Calculated properties

We ran r2SCAN on Hf$_{2}$S(10-10) surface [#194] and found that its electron work function is 4.05 eV.
When BaCaSiS$_{4}$ [#62] is calculated with r2SCAN, the formation energy is -1.81 eV/atom.
When UTiO$_{5}$ [#15] is calculated with r²SCAN+rVV10, the formation energy is -3.32 eV/atom.
When hydrogen in an interstitial position in Ba$_{2}$YAlPo$_{5}$ [#36] is calculated with r²SCAN, against HSE06's band edges, the donor transition level below the conduction band minimum is 0.36 eV, the acceptor ionization energy is 0.84 eV, the trap depth of the deepest defect level, relative to the nearest band edge is 0.36 eV and the formation energy of H_i⁺ at the VBM relative to H$_{2}$ gas is 0.94 eV.
We ran r2SCAN on the (111) surface of C15 LaOs2 [Fd-3m] (another cut) and found that its specific surface energy is 1.54 J/m2.
When Pa$_{2}$N$_{2}$Te [#164] is calculated with r²SCAN+rVV10, the magnetization M is 0.00 Bohr magnetons per atom.
When RaSrO$_{2}$ [#166] is calculated with r2SCAN, the average surface energy of the equilibrium crystal shape is 0.40 J/m2, the fraction of the Wulff shape covered by the predominant {hkl} family is 100 %, the particle flatness (Wulff model) is 1, the degree of elongation of the equilibrium particle shape is 1.01, the sphericity (Wulff construction) is 0.81 and the 5 nm particle formation energy is -2.626 eV/atom.
We ran r2SCAN on MgCuAs [#216] and found that its formation energy is -0.40 eV/atom.
We ran r2SCAN on pyrochlore AgSbO$_{3}$ and found that its formation energy is -1.15 eV/atom.
When Si: silicon with 3 Au added and 1 Si removed, in charge state −1, structure 6412eb is calculated with r2SCAN, the energy relative to the starting structure is -1.07 eV.
When YThH$_{4}$(112) surface [#123] is calculated with r²SCAN+rVV10, the electron work function is 2.37 eV.
When KCdPO4 [Cc] is calculated with r2SCAN, the density is 3.66 g/cc, the energy relative to the most stable decomposition products is 21 meV atom⁻¹ and the cohesive energy per atom is 4.57 eV/atom.